DFT results

crystal	symmetry	case	functional	remark	engineering shear strain at the peak stress [%]
AlTi	P4/mmm, tetragonal	L10 structure, in shear on (001) along [110], other stresses relaxed	DFT (r2SCAN)	not checked against measurements; run without spin, though a magnetic state lies lower at the highest stress; in r2SCAN an instability sets in before the peak	24.5
AlAs	F-43m	in shear on (001) along [110], other stresses relaxed	RPBE	not checked against measurements	31.5
NaCl	Fm-3m, cubic	in shear on (110) along [1-10], other stresses relaxed	RPBE	not checked against measurements; in r2SCAN an instability sets in before the peak	21
ZrN	Fm-3m, cubic	in shear on (001) along [100], other stresses relaxed	DFT (r2SCAN)	not checked against measurements	30.4
RuSi	Pm-3m, cubic	in shear on (123) along [-1-11], other stresses relaxed	DFT-PBEsol	not checked against measurements; in r2SCAN an instability sets in before the peak	19.2
AlSb	F-43m	in shear on (111) along [-1-12], other stresses relaxed	DFT-PBEsol	not checked against measurements	25.8
Ti2AlN	P63/mmc	MAX-phase structure, in shear on (10-10) along [-12-10], other stresses relaxed	RPBE	not checked against measurements	24.5